Simulation summary

ωB97X-D3(BJ) predicts that the homogeneous gas reaction in which RuH2(O)F2 and SiH4 swap ligands to yield RuH3(O)F and SiH3F (remark: a species has a lower, rearranged form) has a Ru-H distance (new bond, first product) of 1.57 angstrom, a Ru–H Mayer bond order in the first product (new bond) of 0.89 and a q_Hirshfeld(Ru) in product 1 of 0.62 e.